Calculated properties

SCAN gives rhombohedral Zr$_{2}$TaB$_{6}$ (No. 166) (remark: doubtful: it includes the strain energy of another functional's geometry) an enthalpy of mixing ΔH$_{mix}$ from the P6/mmm end members ZrB$_{2}$ and TaB$_{2}$ of -10.76 meV per atom.